At the r2SCAN with half a core hole level, an O atom (of a hydroxyl; neighbours Zn at 2.09 Å (which has 4 O), In at 2.18 Å (5 O), In at 2.23 Å (5 O); H at 1.027 Å; 1.03 Å from the defect) at interstitial H (charge +1; as a hydroxyl; nearest metals In at 2.4 Å, In at 2.6 Å, Zn at 2.8 Å, Zn at 2.8 Å and Ga at 2.8 Å) in amorphous InGaZnO4 (cooled at 270 K/ps) (remark: such values missed their lab check; a learned potential made the glass) shows a chemical shift of the O K absorption edge onset vs. the same atom with the defect absent of 1.86 eV and an O K-edge absorption centroid shift relative to the same atom without the defect of 1.28 eV.